Calculated properties

Compound & Symmetry & Case & Functional & Remark & Substitution energy [eV] \\
\hline
LuCo2Ge2 & I4/mmm & Ta substituting for Lu, 1 in 5 & MACE-MPA-0 (machine-learned potential) & - & 2.53 \\
Bi1 Hf1 Sb1 Zr1 & P-3m1 & Sn at the Sb position (next to 6 Zr), site fraction 1/8 & HSE06 & - & 0.60 \\
Mo1 O4 Sn1 & I41md & Ta at the Mo position, site fraction 1/4 & PBEsol & not the ground state & -2.83 \\
Al3 Ba1 Pd2 & Cmcm & Au at the Pd position, site fraction 1/8 & LAK & doubtful: it includes the strain energy of another functional's geometry & 0.48 \\
Pt1 Te2 & - & Ti at the Pt position in a sheet, site fraction 1/12 & r2SCAN & - & -0.67 \\
Mg5Zn3 & C2/m & Au substituting for Zn (next to 8 Mg and 4 Zn), 1 in 12 & HSE06 & - & -1.26 \\
CuAl2O4 & I41/amd & Na substituting for Al, 1 in 8 & PBEsol & - & 6.47 \\
Sc3ZrSn2N2 & P3m1 & Mo substituting for Zr, 1 in 4 & PBEsol & - & 2.28 \\
Hf1 In1 Ti2 & P4/mmm & Zn at the In position, site fraction 1/8 & PBEsol & - & 0.29 \\
Ge6 Mo9 W1 & C2 & Pb at the Mo position (6-fold site), site fraction 1/18 & vdW-DF-cx & doubtful: it includes the strain energy of another functional's geometry & 4.30 \\
N2 Si1 & Pa-3 & Mo at the Si position, site fraction 1/16 & PET-OMat-S (machine-learned potential) & - & 4.81 \\
Mo1 W4 & I4/m & vanadium at the Mo position, site fraction 1/5 & PBEsol & - & -0.45 \\